Computed values

r2SCAN meta-GGA predicts that K₂ZnGeSe₄ (I4̄2m) has an electronic dielectric permittivity εel (r2SCAN meta-GGA) of 5.13.

r2SCAN+rVV10 gives the (010) surface of WMoSe2S2 (Pm) an E_surf of 1.6 J m-2.